Computed values

Compound, Symmetry, System, Functional, Remark, Result
MgO, "Fm-3m, no. 225", "La_Mg, charge +1, no free-carrier scattering", r2SCAN + T-matrix and Boltzmann transport, this method missed its lab check on dopants that give free carriers; the defect's scattering is probably a little low, "300 K lattice thermal conductivity at a defect density of 1E17 cm-3 53.7 W/m·K; k_L (300 K, defect conc. 1e18 cm⁻³) 53.2 W/m·K; k_L (300 K, defect conc. 1e19 cm⁻³) 49.6 W/m·K; lattice thermal conductivity at 300 K for a defect concentration of 1 × 10²⁰ cm⁻³ 34.1 W/m·K; phonon thermal conductivity at 300 K and a defect density of 1 × 10²¹ cm⁻³ 13.2 W/m·K"
α-Al2O3, "R-3c, no. 167", "Cl_O, charge +1, no free-carrier scattering, 1e20 defects/cm³, averaged over directions", PBEsol (partly with r2SCAN force constants) + T-matrix and Boltzmann transport, the same calculation in r2SCAN missed its lab check on dopants that give free carriers; the defect's scattering is probably a little low, lattice thermal conductivity κ_L at 300 K for a boundary mean free path of 20 nm 11.1 W/m·K; lattice thermal conductivity κ_L at 300 K for a boundary mean free path of 100 nm 17.9 W/m·K; lattice thermal conductivity κ_L at 300 K for a boundary mean free path of 1000 nm 26.4 W/m·K
wurtzite GaN, -, "P_Ga, charge +2, no free-carrier scattering, 1e20 defects/cm³, averaged over directions", PBEsol (partly with r2SCAN force constants) + T-matrix and Boltzmann transport, the same calculation in r2SCAN missed its lab check on dopants that give free carriers; the defect's scattering is probably a little low, lattice thermal conductivity κ_L at 300 K for a boundary mean free path of 20 nm 15.9 W/m·K; lattice thermal conductivity κ_L at 300 K for a boundary mean free path of 100 nm 35.8 W/m·K; lattice thermal conductivity κ_L at 300 K for a boundary mean free path of 1000 nm 75.5 W/m·K
w-AlN, -, "Mn_Al, charge -1, 5 unpaired electrons, no free-carrier scattering, 1e20 defects/cm³, averaged over directions", PBEsol (partly with r2SCAN force constants) + T-matrix and Boltzmann transport, the same calculation in r2SCAN missed its lab check on dopants that give free carriers; leaves out scattering by the defect's spin or reorientation, lattice thermal conductivity κ_L at 300 K in the mass-only approximation for defect scattering 211 W/m·K
monoclinic Ga2O3, -, "Mg_Ga, octahedral Ga site, charge -1, no free-carrier scattering, 1e20 defects/cm³, averaged over directions", r2SCAN + T-matrix and Boltzmann transport, this method missed its lab check on dopants that give free carriers; the defect's scattering is probably a little low, lattice thermal conductivity κ_L at 300 K including only the force-constant perturbation of the defect 18.3 W/m·K
cubic GaAs, -, "Sr_Ga, charge -1, Sr relaxed off the site, no free-carrier scattering", r2SCAN + T-matrix and Boltzmann transport, "this method missed its lab check on dopants that give free carriers; the defect's scattering is probably a little low; rough, as an atom is too loosely held to be harmonic", "300 K lattice thermal conductivity at a defect density of 1E17 cm-3 42.3 W/m·K; k_L (300 K, defect conc. 1e18 cm⁻³) 40.2 W/m·K; k_L (300 K, defect conc. 1e19 cm⁻³) 31.7 W/m·K; lattice thermal conductivity at 300 K for a defect concentration of 1 × 10²⁰ cm⁻³ 16.5 W/m·K; phonon thermal conductivity at 300 K and a defect density of 1 × 10²¹ cm⁻³ 5.54 W/m·K"
4H-SiC, -, "In_C, 4H polytype, hexagonal (h) C site, charge -1, no free-carrier scattering, 1e20 defects/cm³, averaged over directions", r2SCAN + T-matrix and Boltzmann transport, this method missed its lab check on dopants that give free carriers, lattice thermal conductivity κ_L at 300 K in the mass-only approximation for defect scattering 160 W/m·K
cubic BN, -, "F_N, charge +1, 1 unpaired electron, no free-carrier scattering, 1e20 defects/cm³", HSE06 (partly with r2SCAN force constants) + T-matrix and Boltzmann transport, "the same calculation in r2SCAN missed its lab check on dopants that give free carriers; the defect's scattering is probably a little low; leaves out scattering by the defect's spin or reorientation; from a small supercell, whose images affect the defect strongly; rough, as an atom is too loosely held to be harmonic; rough, as its distortion may be an artifact of one k-point", lattice thermal conductivity κ_L at 300 K including only the force-constant perturbation of the defect 309 W/m·K
zincblende InAs, "F-43m, no. 216", "Zr_In, charge +1, no free-carrier scattering, 1e20 defects/cm³", HSE06 (partly with r2SCAN force constants) + T-matrix and Boltzmann transport, the same calculation in r2SCAN missed its lab check on dopants that give free carriers, lattice thermal conductivity κ_L at 300 K in the mass-only approximation for defect scattering 26.4 W/m·K
diamond-cubic Ge, "Fd-3m, no. 227", "Y_Ge, charge -1, Y relaxed off the site, no free-carrier scattering, 1e20 defects/cm³", r2SCAN + T-matrix and Boltzmann transport, "this method missed its lab check on dopants that give free carriers; rough, as an atom is too loosely held to be harmonic", lattice thermal conductivity κ_L at 300 K for a boundary mean free path of 20 nm 5.43 W/m·K; lattice thermal conductivity κ_L at 300 K for a boundary mean free path of 100 nm 8.76 W/m·K; lattice thermal conductivity κ_L at 300 K for a boundary mean free path of 1000 nm 12.0 W/m·K
zincite (ZnO), -, "vacant O lattice site, charge +2, no free-carrier scattering, 1e20 defects/cm³, averaged over directions", HSE06 (partly with r2SCAN force constants) + T-matrix and Boltzmann transport, the same calculation in r2SCAN missed its lab check on dopants that give free carriers; the defect's scattering is probably a little low; a lower structure may have been missed; this charge state may not be the stable one, lattice thermal conductivity κ_L at 300 K for a boundary mean free path of 20 nm 8.42 W/m·K; lattice thermal conductivity κ_L at 300 K for a boundary mean free path of 100 nm 14.3 W/m·K; lattice thermal conductivity κ_L at 300 K for a boundary mean free path of 1000 nm 21.9 W/m·K
diamond (C), -, "Sc_C, charge +1, no free-carrier scattering", PBEsol (partly with r2SCAN force constants) + T-matrix and Boltzmann transport, "the same calculation in r2SCAN missed its lab check on dopants that give free carriers; rough, as its electronic state depends on the k-points; rough, as it relaxed to another structure than r2SCAN's; that move may be an artifact of one k-point; rough, as its distortion may be an artifact of one k-point", "300 K lattice thermal conductivity at a defect density of 1E17 cm-3 2290 W/m·K; k_L (300 K, defect conc. 1e18 cm⁻³) 2100 W/m·K; k_L (300 K, defect conc. 1e19 cm⁻³) 1330 W/m·K; lattice thermal conductivity at 300 K for a defect concentration of 1 × 10²⁰ cm⁻³ 456 W/m·K"